Simulation summary

## H3PO4-assisted hydrolysis of the Si-O bond in the Si(OH)3-OSi(CH3)3 cluster model of a silylated oxide or low-k film, in aqueous solution, 1 M etchant, 3 more waters treated explicitly, associative channel
LC-ωPBE-D3(BJ)/SMD//B3LYP-D4 results
remark: this method missed its lab check; the change with temperature is unreliable
log10 k (Eyring, per bond, k in s⁻¹, 80 °C, 1 M etchant): -1.3
log10 k (Eyring, per bond, k in s⁻¹, 160 °C, 1 M etchant): -0.8

## the aqueous cleavage of the Si-Ge bond of Si(OH)3-GeH3 (a cluster model of SiGe) by HF2⁻ with NH4⁺, 3 further explicit waters, etchant at 1 mol/L, its parts already together, associative path
LC-ωPBE-D3(BJ)/SMD//B3LYP-D4 results
remark: this method missed its lab check; the change with temperature is unreliable; ωB97M-V's barriers for Ge and SiGe are far above those from measured etch rates
log10(k_Eyring/s⁻¹) per bond at 80 °C with 1 mol/L pre-associated etchant: 2.3

## Sc-N bond breaking by HF2⁻(aq) in ScN modeled as a ScF2(H2O)-NHSc(OH)2(H2O) cluster, microsolvated by 3 extra waters, 1 mol/L etchant, metal binds the entering ligand first
r2SCAN-D4/SMD//B3LYP-D4 results
remark: this method missed its lab check; the change with temperature is unreliable; the metal has fewer neighbors than in many solids, so may react far more easily than its film; the metal may hold too few waters; ωB97M-V's barriers on metals are below measured ones; forms with a further bridge, which can be much lower, were left out
log10 k (Eyring, per bond, k in s⁻¹, 80 °C, 1 M etchant): 7.8

## the aqueous cleavage of the Si-N bond of SiF3-N(SiH3)2 (a cluster model of silicon nitride) by F⁻, no further explicit waters, etchant at 1 mol/L, associative path
LC-ωPBE-D3(BJ)/SMD//B3LYP-D4 results
remark: this method missed its lab check; the change with temperature is unreliable; rough, as its top isn't a saddle; with so few waters the barrier may be far off; ωB97M-V's Si-N barriers are far below those from measured etch rates
log10 k (Eyring, per bond, k in s⁻¹, 80 °C, 1 M etchant): -13.3

## HCl-mediated Al–O bond scission in the Al2O3 model cluster Al(OH)2(H2O)-OAl(OH)2(H2O) in water, via initial addition of the incoming ligand to the metal, 1 M etchant as a preformed complex, 3 added explicit waters
LC-ωPBE-D3(BJ)/SMD//B3LYP-D4 results
remark: this method missed its lab check; the change with temperature is unreliable; the vibrations don't confirm a saddle; the metal has fewer neighbors than in many solids, so may react far more easily than its film; the metal may hold too few waters; ωB97M-V's barriers on metals are below measured ones; forms with a further bridge, which can be much lower, were left out
log10(k_Eyring/s⁻¹) per bond at 80 °C with 1 mol/L pre-associated etchant: 5.3

## the aqueous oxidation of the Si-H bond of Si(CH3)3-H (a cluster model of hydrogen-rich SiC or SiCO) by peracetic acid, 3 further explicit waters, etchant at 1 mol/L, one-step oxidation
ωB97M-V/C-PCM//B3LYP-D4 results
remark: this method missed its lab check; the change with temperature is unreliable; B3LYP-D4 and ωB97M-V disagree, so the saddle may be misplaced; probably too high, as this functional overestimates saddles with a long O-O bond
log10 k (Eyring, per bond, k in s⁻¹, 80 °C, 1 M etchant): -8.4

## wet-etch step in which aqueous H2O2 breaks the Y-O bond of the Y2O3 cluster model YF2(H2O)-OY(OH)2(H2O) while keeping its own O-O bond, microsolvated by 3 extra waters, 1 mol/L etchant, metal binds the entering ligand first
ωB97M-V/C-PCM//B3LYP-D4 results
remark: this method missed its lab check; the metal has fewer neighbors than in many solids, so may react far more easily than its film; the metal may hold too few waters; ωB97M-V's barriers on metals are below measured ones; forms with a further bridge, which can be much lower, were left out
log10 k (Eyring, per bond, k in s⁻¹, 25 °C, 1 M etchant): 2.6

## the aqueous cleavage of the Si-O bond of Si-OH at a corner of the cube Si8O12, whose other corners bear H (a cluster model of SiO2) by HF, 3 further explicit waters, etchant at 1 mol/L, associative path
LC-ωPBE-D3(BJ)/SMD//B3LYP-D4 results
remark: this method missed its lab check; the change with temperature is unreliable
log10 k (Eyring, per bond, k in s⁻¹, 80 °C, 1 M etchant): 2.0